First-principles data

- InSbSe₃ in Cmc2₁: rVV10 (remark: without LO-TO splitting) maximum zone-center phonon frequency (no LO-TO splitting) 205 1/cm
- NaCaLuH₆ in P-6, -1.5% biaxial strain in the (0001) plane: DFT (r2SCAN) a 5.662 Å, c-axis length 3.399 Å, crystal density 4.294 g/cm3, mean nearest-neighbor separation 2.165 Å, minimum distance from Na to its nearest neighbors 2.191 Å, distance from sodium to the furthest atom in its first coordination sphere 2.191 Å
- Y6In2GaP3 in C2/m, +1% biaxial strain in the (010) plane, other dimensions held: hybrid DFT (HSE06) calculated bandgap energy 0.00 eV
- tau-MnAl, -0.8% biaxial strain in the (110) plane: DFT (r2SCAN) calculated bandgap energy 0.00 eV
- SrMgIn2Zn2 in P-3m1: hybrid DFT (HSE06) lowest zone-center optical phonon frequency (negative if imaginary) 33.18 1/cm
- Zr₃TiZn₂N₂ in Pm: PET-OMat-S (machine-learned potential) formation energy -1.02 eV per atom
- BeCa₂O₃ in Imm2: DFT-PBEsol formation energy -2.67 eV per atom
- MgCd₂ZnO₄ in Cm: MACE-MPA-0 (machine-learned potential) atomic volume 14.4 Å³ per atom
- YPd2Ge2 in I4/mmm, +1% uniaxial strain along [100], other dimensions held: DFT (r2SCAN) (remark: without LO-TO splitting) maximum zone-center phonon frequency (no LO-TO splitting) 255 1/cm
- InGa₃PSb₃ in P3m1, -1% uniaxial strain along [1-100]: DFT (r2SCAN) a 4.254 Å, c-axis length 14.21 Å, crystal density 5.334 g/cm3, mean nearest-neighbor separation 2.595 Å, minimum distance from Sb to its nearest neighbors 2.624 Å, distance from antimony to the furthest atom in its first coordination sphere 2.741 Å
- In₃B₂P₂As₃ in R3m: hybrid DFT (HSE06) formation energy 0.13 eV per atom
- GaAl₂PAs₂ in P3m1: DFT (r2SCAN) lowest zone-center optical phonon frequency (negative if imaginary) 63.93 1/cm, mean phonon thermal conductivity κ_ph at a temperature of 300 K 37.84 W/mK, lattice thermal conductivity perpendicular to the c axis at 300 K 43.27 W/mK, phonon thermal conductivity along the c-axis at 300 K 27.00 W/mK, Tr(κ_L)/3 at 300 K with zero isotopic mass variance 38.36 W/mK
- K₂GeBr₄ in C2/m: PET-MAD-S 1.6 (machine-learned potential) formation energy -1.48 eV per atom
- Cs3RbN6I2 in P4: DFT (r2SCAN) formation energy -0.76 eV per atom
- Y₂Tl₂SSe₃ in P3m1: PET-OMAD-S (machine-learned potential) (remark: without LO-TO splitting) maximum zone-center phonon frequency (no LO-TO splitting) 259 1/cm
- LaScS₂ in P4/mmm: MACE-MPA-0 (machine-learned potential) lowest zone-center optical phonon frequency (negative if imaginary) 90.73 1/cm
- AgRhGeS₄ in Imma: GW (G0W0@r2SCAN) (remark: doubtful: the step to a band edge, which was taken from another method's bands, may not hold here) calculated bandgap energy 1.47 eV
- K₂Li₂SSe in P4mm: DFT (r2SCAN) formation energy -1.43 eV per atom
- Sc₂GaAlN₄ in I-4: M11 calculated E_g (direct) 9.209 eV
- Rb₂NaInI₄ in P2/m, +0.75% biaxial strain in the (100) plane: PET-OMAD-S+D3(BJ) (machine-learned potential) E_strained − E_unstrained 0.257 meV/atom, mean in-plane stress (negative in compression) 0.133 GPa
- Sn₂Se₃ in C2/m: DFT (LDA) DOS within ~0.4 eV of E_F 0.406 states/eV per atom
- CsGaSe₂ in C2/c: optB88-vdW atomic volume 33.9 Å³ per atom
- ZrPt₅ in Cmmm: MS-B86bl DOS within ~0.2 eV of E_F 0.773 states/eV per atom
- CaClI in C2/m, at 1.5 GPa: HSE06+D3 distance from iodine to the furthest atom in its first coordination sphere 3.110 Å, volume change -9.516 %